Calculated properties

A neutral vacancy on the Te sublattice (V_Te) (site 2 of 9) in a sheet of Bi3 In1 Sb2 Te9 (calculated in a cell of 30 atoms) was studied in hybrid DFT (HSE06) (remark: doubtful), where its EA equals 4.47 eV.
Gd1 K1 Te4(100) surface (space group P4/nbm) (13.5-Å-thick slab) was studied in DFT (PBEsol), where its ionization potential equals 4.60 eV.
Within DFT (PBEsol), Co2 Ti3 Zn1 (space group P4/mmm) is found to have an average volume per atom of 13.3 Å^3/atom.
Within DFT (r2SCAN), a neutral vacancy on the Pb sublattice (V_Pb) (next to 1 S and 5 Se) in Pb8 S1 Se6 Te1 (space group Cmmm) (32-atom cell, μi = μi(pure element)) is found to have a defect formation enthalpy ΔHf of 2.59 eV.